crystal; space group; case; measured; method; remark; result
Sc4PtNi2Al; R-3m; -; -; MACE-MPA-0 (machine-learned potential); -; volume 17 Å³ per atom
intermetallic PtAuPb2; R-3m; -; -; r²SCAN; -; formation energy -0.1 eV per atom
Zn4P6N12O; I-43m; -; -; BEEF-vdW; -; computed smallest direct gap 3.019 eV
IrPtGe2Si2; R-3m; -; -; GGA-PBEsol; -; formation energy -0.4 eV per atom
lanthanum iron oxide LaFeO3; Imma; +1.6% biaxial strain in the (001) plane; unstrained LaFeO3 (Pnma): ordered moment = 4.6 μB (for Fe); GGA-PBEsol; -; "density of states within about 0.2 eV of the Fermi level 0.546 states/eV per atom; spin polarisation near the Fermi level -62.61 %; largest spin moment on one atom 2.527 μB"
4Hc-TaSe2; -; -; -; optB88-vdW; -; density of states within about 0.4 eV of the Fermi level 0.688 states/eV per atom
intermetallic PdAu6In; I4/mmm; -; -; PET-OMat-S (machine-learned potential); -; bulk modulus 126 GPa
MgFe2TaO6; R3; -; -; HSE; not the ground state; net magnetic moment 0.9 μB per atom
C4H5N3O5; P-1; at 3 GPa; -; r2SCAN+D3(BJ); -; "longest distance from H to its first shell of neighbours 1.074 Å; change in volume -11.27 %"
hafnium oxide HfO3; Cmcm; -1% biaxial strain in the (010) plane; -; HSE06+D3(BJ); -; "onset of strong absorption (10 per μm) 7.949 eV; reflectance at 589 nm 9.658 %; refractive index at 589 nm 1.902; extinction coefficient at 589 nm 0.000; refractive index at 193 nm 2.183; extinction coefficient at 193 nm 0.020"
iridium silicide IrSi2; Fm-3m; -; -; BLYP; -; "density of states within about 0.2 eV of the Fermi level 0.377 states/eV per atom; mean Fermi velocity 7.607 10⁵ m/s; shear modulus (Hill average) 24.31 GPa; Young's modulus (Hill average) 69.10 GPa; elastic constant C11 168.2 GPa; elastic constant C12 135.8 GPa"
intermetallic ZrZnPbAl; Pmmm; -; -; PET-OMat-S (machine-learned potential); -; lowest optical phonon at the zone centre (negative if imaginary) 85.89 cm⁻¹